Computed values

orthorhombic W3MoSi8 (Cmmm), Fe_W (site 1 of 2), 1 in 9 by SevenNet-0 (machine-learned potential) => substitution energy 0.72 eV
monoclinic Ga7AlAs8 (Pm), Ge_As (site 1 of 6), 1 in 16 by DFT (PBEsol) => substitution energy 1.14 eV
tetragonal NbWC (P4/nmm), Ta_Nb, 1 in 8 by r2SCAN meta-GGA => substitution energy -0.03 eV
Ga6N5P (P3m1), C substituting for N (site 2 of 5), 1 in 15 by DFT (PBEsol) => substitution energy 1.84 eV